ThTlTe2Br (P21/m) by HSE06 → mean atomic volume 40.8 Å³ per atom
Cu2ZnSiS4 (copper zinc silicon sulfide) (Pmn21), gallium dopant on a zinc site, 1 in every 4 substituted by HSE06 → substitutional energy 1.69 eV